Computed values

With r²SCAN, we obtain for C_{O} in alpha-quartz silica (q = +2) (remark: such values missed their lab check) an initial-state O 1s binding-energy shift from the perfect crystal (one atom 1.6 Å from the defect's centre) of 4.79 eV, an initial-state O 1s binding-energy shift from the perfect crystal (one atom 1.8 Å from the defect's centre) of 2.32 eV, an initial-state O 1s binding-energy shift from the perfect crystal (one atom 2.0 Å from the defect's centre) of 2.26 eV, an initial-state O 1s binding-energy shift from the perfect crystal (one atom 2.7 Å from the defect's centre) of 4.35 eV, an initial-state O 1s binding-energy shift from the perfect crystal (one atom 3.2 Å from the defect's centre) of 1.96 eV and an initial-state O 1s binding-energy shift from the perfect crystal (one atom 3.4 Å from the defect's centre) of 1.82 eV. Calculations on a nearest-neighbor Zn_{Al}–C_{Al} pair in corundum (alumina) (q = 0) with r²SCAN (remark: such values missed their lab check) yield an initial-state O 1s binding-energy shift from the perfect crystal (one atom 3.8 Å from the defect's centre) of -1.12 eV. Calculations on a nearest-neighbor O_{i}–O_{i} pair in baddeleyite-type hafnium oxide (q = +2) with r²SCAN (remark: such values missed their lab check) yield an initial-state O 1s binding-energy shift from the perfect crystal (one atom 2.9 Å from the defect's centre, the 2nd highest in value of 3 sorts there) of 0.65 eV, an initial-state O 1s binding-energy shift from the perfect crystal (one atom 2.9 Å from the defect's centre, the highest in value of 3 sorts there) of 3.06 eV, an initial-state O 1s binding-energy shift from the perfect crystal (one atom 3.0 Å from the defect's centre) of 0.36 eV, an initial-state O 1s binding-energy shift from the perfect crystal (one atom 3.8 Å from the defect's centre) of 0.29 eV, an initial-state O 1s binding-energy shift from the perfect crystal (one atom 4.0 Å from the defect's centre) of 0.23 eV and an initial-state O 1s binding-energy shift from the perfect crystal (one atom 4.2 Å from the defect's centre) of 0.41 eV. With r²SCAN, we obtain for a nearest-neighbor H_{i}–Si_{Zr} pair in monoclinic zirconia (No. 14) (q = +1) (remark: such values missed their lab check) an initial-state O 1s binding-energy shift from the perfect crystal (one atom 3.2 Å from the defect's centre) of 0.22 eV, an initial-state O 1s binding-energy shift from the perfect crystal (one atom 3.5 Å from the defect's centre) of 0.25 eV and an initial-state O 1s binding-energy shift from the perfect crystal (one atom 4.0 Å from the defect's centre) of 0.52 eV. With r²SCAN, we obtain for a nearest-neighbor v_{O}–F_{O} pair in monoclinic HfZrO4 (HZO) (No. 7) (polar orthorhombic, plane-by-plane Hf/Zr (001) stacking, charge q = +1, at the O position with 2 bonds to Hf (d = 2.12–2.24 Å) and 2 to Zr (d = 2.15–2.26 Å) and that with 2 bonds to Hf (d = 2.04–2.13 Å) and 1 to Zr (d = 2.17 Å)) (remark: such values missed their lab check) an initial-state O 1s binding-energy shift from the perfect crystal (one atom 1.9 Å from the defect's centre) of 0.40 eV, an initial-state O 1s binding-energy shift from the perfect crystal (one atom 2.2 Å from the defect's centre) of 0.25 eV, an initial-state O 1s binding-energy shift from the perfect crystal (one atom 2.7 Å from the defect's centre) of 0.18 eV, an initial-state O 1s binding-energy shift from the perfect crystal (one atom 3.1 Å from the defect's centre, the lower in value of 2 sorts there) of 0.21 eV, an initial-state O 1s binding-energy shift from the perfect crystal (one atom 3.1 Å from the defect's centre, the higher in value of 2 sorts there) of 0.40 eV and an initial-state O 1s binding-energy shift from the perfect crystal (one atom 3.4 Å from the defect's centre) of 0.19 eV. With r²SCAN, we obtain for a nearest-neighbor O_{i}–Ga_{Zn} pair in monoclinic InGaZnO4 (IGZO) (No. 10) (row-ordered Ga/Zn, charge state -1, at the O site coordinated by 2 Ga (1.89–1.90 Å) and 2 Zn (1.99–2.34 Å)) (remark: such values missed their lab check) an initial-state O 1s binding-energy shift from the perfect crystal (one atom 3.0 Å from the defect's centre) of -0.48 eV, an initial-state O 1s binding-energy shift from the perfect crystal (one atom 3.2 Å from the defect's centre) of -0.26 eV, an initial-state O 1s binding-energy shift from the perfect crystal (mean over 2 atoms 3.6 Å from the defect's centre) of -0.93 eV, an initial-state O 1s binding-energy shift from the perfect crystal (one atom 3.7 Å from the defect's centre) of -0.31 eV and an initial-state O 1s binding-energy shift from the perfect crystal (one atom 5.7 Å from the defect's centre) of -0.76 eV.